Computed values

[PBE] rhombohedral GeTe: lowest optical phonon at the zone centre (negative if imaginary) = 91.96 cm⁻¹
[PBEsol] Cu2ZnSnSTe3 in P1, -2.4% uniaxial strain along [001]: theoretical band gap = 0.00 eV